{"formula": "BiTeBr", "sg": "Pnma", "xc": "r2SCAN+rVV10", "static dielectric constant": 35.0}
{"formula": "MoVLiO6", "sg": "R3", "xc": "r2SCAN meta-GGA", "heat of formation [eV per atom]": -2.29}
{"formula": "β-MnS", "xc": "r2SCAN+rVV10", "maximum eigenvalue of the hole effective-mass tensor [m₀]": 3.77, "energy separation between the highest and second-highest valence bands at the VBM k-point [eV]": 0.35, "minimum CB to CB+1 separation ΔE_min around the CBM [eV]": 0.63, "minimum energy spacing between the highest and second-highest valence bands near the band edge [eV]": 0.00}
{"formula": "Li3P2", "sg": "R-3m", "xc": "DFT (PBEsol)", "heat of formation [eV per atom]": -0.53}
{"formula": "GaPtPd", "sg": "Pnma", "xc": "r2SCAN meta-GGA", "ρ [g/cm^3]": 13.89, "ΔE vs. competing phases [meV/atom]": -19, "cohesive energy per atom [eV per atom]": 4.85, "DOS(EF) [per eV per atom]": 0.41}
{"formula": "TiScCN", "sg": "R3m", "xc": "r2SCAN meta-GGA", "heat of formation [eV per atom]": -1.44}
{"formula": "PtK2As2", "sg": "Cmcm", "xc": "r2SCAN+rVV10", "computed E_gap [eV]": 1.23}
{"formula": "Na6PbO5", "sg": "I4mm", "xc": "r2SCAN meta-GGA", "heat of formation [eV per atom]": -1.43}
{"formula": "wurtzite MgS", "sg": "P63mc", "xc": "PBEsol, for one domain at 0 K", "magnitude of d33 along [001] [pC/N]": 17.6}
{"formula": "AlScLi4", "sg": "P4/nmm", "xc": "r2SCAN meta-GGA", "volume [Å^3/atom]": 17.9}
{"formula": "TaKB2O6", "sg": "Pna21", "xc": "r2SCAN+rVV10", "magnetic moment [μB per atom]": 0.00}
{"formula": "LaLiGe2N4", "sg": "I-4", "case": "temperature: 300, grain: 20", "xc": "Boltzmann equation in PET-MAD, on a structure that the potential relaxed and DFT didn't", "proportion of lattice thermal conductivity due to interband phonon tunnelling at 300 K (Boltzmann transport, machine-learned interatomic potential) [%]": 5, "MLIP-BTE ratio of four-phonon to total scattering for heat-conducting modes at T = 300 K [%]": 6, "phonon mean free path at which the normalized cumulative κL reaches 0.5 (BTE with an MLFF, T = 300 K) [nm]": 26.1, "orientationally averaged lattice thermal conductivity κ_lat with grain-boundary scattering (d = 20 nm, T = 300 K, ML potential, BTE) [W/mK]": 2.17}
{"formula": "V3K5F20", "sg": "P-1", "xc": "r2SCAN+rVV10", "computed E_gap [eV]": 1.97}
{"formula": "TlPSe2S", "sg": "Immm", "xc": "HSE06 hybrid DFT", "computed E_gap [eV]": 1.86}
{"formula": "PdHgCd2", "sg": "I4/mmm", "xc": "isotropic Eliashberg theory in PBEsol", "isotropic Eliashberg Tc [K]": 0.0}
{"formula": "IrCa3Cl3", "sg": "Pm-3m", "xc": "r2SCAN+rVV10", "magnetic moment [μB per atom]": 0.00}
{"formula": "ZnCl2", "sg": "I4/mcm", "expt.": "ZnCl2 (phase not stated): density = 2.9 g/cm³ (298 K)", "xc": "rev-vdW-DF2", "ρ [g/cm^3]": 2.74, "ΔE vs. competing phases [meV/atom]": 50}
{"formula": "AgSe2", "sg": "Pnnm", "xc": "PBEsol with the coupling to phonons", "Sommerfeld coefficient [mJ/(mol K²)]": 4.97}
{"formula": "HgMgBaP", "sg": "P4/nmm", "xc": "r2SCAN+rVV10", "magnetic moment [μB per atom]": 0.00}
{"formula": "TmAgGe2S4", "sg": "Pm", "xc": "r2SCAN+rVV10", "heat of formation [eV per atom]": -0.88}
{"formula": "Zn2Rb2O3", "sg": "Pbam", "case": "gap: HSE06, wavelength: 589, thickness: 500", "xc": "an independent-particle absorption spectrum (r2SCAN, shifted to HSE06's gap)", "computed optical absorption edge minus bandgap [eV]": 0.04, "index of refraction at 589 nm": 1.85, "birefringence Δn at 589 nm": 0.186}
{"formula": "NaY3SiS7", "sg": "P63", "xc": "HSE06 hybrid DFT", "computed E_gap [eV]": 3.12}
{"formula": "Rh7Zr13", "sg": "P3m1", "xc": "r2SCAN meta-GGA", "heat of formation [eV per atom]": -0.58}
{"formula": "NbO4Cl", "sg": "Cc", "xc": "r2SCAN+rVV10", "heat of formation [eV per atom]": -1.54}